Simulation summary

Within PET-MAD-S 1.6 (machine-learned potential), the ordered Mg0.5Hg0.5Se (010) surface in Cm, no. 8 (10.7 Å film) is found to have a surface energy per unit area of 0.37 J/m². the Ag8 Al1 (100) surface in I4/mmm, no. 139 (12.8 Å film) was studied in r²SCAN+D4 (remark: doubtful: it includes the strain energy of another functional's geometry), where its surface energy per unit area equals 1.28 J/m². Within PBEsol+D3, the ordered In0.4Ga0.6Sb (100) surface in I-4m2, no. 119 (4.4 Å film) (remark: doubtful: it includes the strain energy of another functional's geometry) is found to have a surface energy per unit area of 0.57 J/m². the C1 Mo1 V1 (11-20) surface in P3m1, no. 156 (4.4 Å film) was studied in r2SCAN, where its surface energy per unit area equals 3.46 J/m².